Crystal	Symmetry	Case	Method	Largest shift of a host atom [Å]
In3Sc4N7	Imm2	neutral H in an interstitial position (H_i), 28-atom supercell	r2SCAN	0.276